When an O atom (bonded to O, and to 2 Cu of the surface) of intact adsorbed HO2 on pristine copper (111) substrate (adsorbed at an areal density of 1.14/nm²) is calculated with PBEsol ΔSCF on r²SCAN+rVV10 geometries (remark: not checked against measurements; at best metastable, as a reacted form is lower), the shift in O 1s core ionisation energy (binding energy plus adsorbate-free surface work function) relative to oxygen attached to 2 H in H2O gas is -4.11 eV.
We ran HSE06 ΔSCF on an O atom (bonded to 1 Ga at 1.96 Å, 1 Hf at 2.02 Å and 2 Zn at 2.11 to 2.14 Å; 5.0 Å from the defect's centre; 0.3 Å into the amorphous InGa3Zn2O8 from the interface) at an O vacancy (charge +2; 1.1 Å into the amorphous HfO2 from the interface) in a stack of amorphous HfO2 on amorphous InGa3Zn2O8 (remark: atoms' shifts narrowly missed their lab check; one small model of the interface; includes a wider rearrangement of the stack) and found that its O 1s core-level shift relative to the same atom in the defect-free structure is 1.65 eV.
We ran r²SCAN ΔSCF on an O atom (neighbours Ga at 1.81 Å (which has 4 O), Ga at 2.03 Å (6 O), Ga at 2.05 Å (5 O), Ga at 2.19 Å (5 O); 2.34 Å from the defect) at an O vacancy (charge +2; the missing O was bonded to 3 Ga; nearest metals Ga at 2.1 Å, Ga at 2.5 Å, Ga at 2.8 Å, Ga at 3.1 Å and Ga at 3.2 Å) in non-crystalline In-Ga oxide of metal composition In:Ga = 1:5 (remark: not checked against measurements; a learned potential made the glass; without the cell's charged background, about 0.2 eV higher per unit of positive charge) and found that its ΔBE(O 1s) relative to the O mean in the defect-free film is 0.37 eV.
We ran r²SCAN ΔSCF on r²SCAN+rVV10 geometries on an O atom (bonded to 2 Si and Ti of the surface) of reacted SO2 (split into 2 × O (on Si and Ti) and S (on Si and Ti)) on clean C54-TiSi2(001) (adsorbed at an areal density of 0.64/nm²) (remark: not checked against measurements; the thin slab distorts; the surface is metastable, as it has a lower form; other products may be lower) and found that its BE(O 1s) + Φ(adsorbate-free surface) − BE(O 1s, O bonded to S in SO2 gas) is -4.77 eV, its O 1s BE shift, initial-state part (adsorbate-free surface WF added, reference: O bonded to S in gas-phase SO2) is -0.88 eV and its O 1s BE shift due to final-state effects, referenced to O bound to S in SO2 vapor (WF of the adsorbate-free surface added to the BE) is -3.89 eV.
We ran r²SCAN ΔSCF on a pair made of oxygen incorporated on the carbon sublattice and silicon on the carbon site in 4H-SiC (4H polytype, charge +2, on the C site with 4 Si at 1.88 to 1.90 Å and the C site with 4 Si at 1.89 Å, atom: O with 3 Si at 1.87 to 1.88 Å, part of the defect) (remark: such values missed their lab check) and found that its O 1s BE shift referenced to the oxygen-on-carbon defect with charge +2 is -0.16 eV, its initial-state component of the O 1s XPS chemical shift, referenced to oxygen substituting for carbon in the +2 charge state is -0.34 eV and its core-hole screening contribution to the O 1s binding-energy shift with respect to substitutional O_C with charge +2 is 0.18 eV.
We ran PBEsol ΔSCF on HSE06 geometries on an O atom (bonded to 3 Al at 1.81 to 1.88 Å; 1.8 Å from the defect's centre; 3.6 Å into the amorphous Al2O3 from the interface) at an O vacancy (charge +2; 5.2 Å into the amorphous Al2O3 from the interface) in a stack of bilayer of a-Al2O3 on top of a-SiO2 (remark: atoms' shifts narrowly missed their lab check; one small model of the interface; includes a wider rearrangement of the stack) and found that its O 1s core-level shift relative to the same atom in the defect-free structure is 0.88 eV, its O 1s core-level shift in the initial-state approximation, with respect to the same atom in the absence of the defect is 1.08 eV and its final-state contribution to the O 1s core-level shift relative to the same atom without the defect is -0.20 eV.
We ran PBEsol ΔSCF on r²SCAN+rVV10 geometries on a surface O atom (bonded to 2 La, and to C of the adsorbate; accepting an H bond from O; level with the adsorbate-free surface's top heavy atom) beside intact adsorbed hexafluoroacetylacetone (enol) on hydroxyl-covered hexagonal La2O3(0001) bearing 10.0 OH groups per square nanometer (adsorbed at an areal density of 0.83/nm²) (remark: its lab check passed, but had no case like this; one of several forms of this termination; the surface is metastable, as it has a lower form; the substrate's O line converged slowly; a bond of the surface opens; a little less sure, as it converged slowly) and found that its O 1s core-level shift with respect to the substrate line is 2.28 eV.
We ran PBEsol ΔSCF on HSE06 geometries on an O atom (bonded to 3 Al at 1.73 to 2.07 Å; 4.2 Å into the amorphous Al2O3 from the interface) in a stack of amorphous Al2O3 on amorphous In3GaZn2O8 (remark: atoms' shifts narrowly missed their lab check; one small model of the interface) and found that its EB − ⟨EB⟩ for O 1s (average taken inside the amorphous Al2O3) is -0.51 eV, its initial-state (IS) term of the O 1s core-level shift (CLS) with the mean line inside the amorphous Al2O3 taken as zero is -0.36 eV and its core-hole screening contribution to the O 1s shift with respect to the average line in the interior of the amorphous Al2O3 is -0.15 eV.